Computed values

polar orthorhombic (Pca21) HfO2 with Sc on 12.5% of the cation sites and compensating vacancies on 3.12% of the O sites, stress-free, one quasi-random Hf28Sc4O62 cell by r2SCAN meta-GGA (remark: not checked against measurements) => a-axis lattice constant 5.220 Å, b lattice parameter 5.041 Å, unit-cell dimension along the c axis 5.070 Å